Calculated properties

| Crystal | Space group | System | Method | Remark | Mean electron mass [m_e] |
|---|---|---|---|---|---|
| cubic KCdF3 | Pm-3m, No. 221 | under an applied pressure of 6 GPa | GLLB-SC | - | 0.52 |
| rhombohedral Na3SbSeS3 | R3m, No. 160 | (0001) biaxial strain, ε = -0.75% | LDA | doubtful | 0.72 |